Compound	Symmetry	Case	Method	Remark	Result
FeNi6Ge	P4/mmm	Pt_Fe, 1-in-4 replacement	PBEsol+DMFT	-	largest long-lived d-shell local moment in the paramagnetic state 2.648 μ_B; max. d-shell μ_inst 2.838 μ_B
InAl2P3	C2/m	-	r2SCAN	-	V/N 22.5 A^3/atom
VPd12Ag3	P4/mmm	neutral Va_Ag (site 2 of 2), 32-atom supercell, elemental reference states	LDA	doubtful: it includes the strain energy of another functional's geometry	formation energy E_f 1.99 eV
AgAuB2O4	C2	-	N12	-	mean clamped-ion dielectric constant 3.559; n∞ (orientational average) 1.886
VPd2Au2	I4/mmm	-	PBEsol	without LO-TO splitting	highest phonon wavenumber at q = 0 (without LO–TO splitting) 264 cm-1
V2OH2F2	C2/c	-	r2SCAN+rVV10	-	largest on-site spin moment 1.557 μ_B
pyrochlore scandium disilicate	Fd-3m	Cd_Sc, 1-in-8 replacement	r2SCAN	-	length of lattice vector a 9.338 Å; average nearest-neighbor distance at the 2-coordinate dopant site 2.138 Å; volumetric strain based on volume per atom 1.220 %
Rb2NaCuF6	Fm-3m	Au substituting for Cu, 1 in 4	optB86b-vdW	doubtful: it includes the strain energy of another functional's geometry	substitution energy E_sub 2.51 eV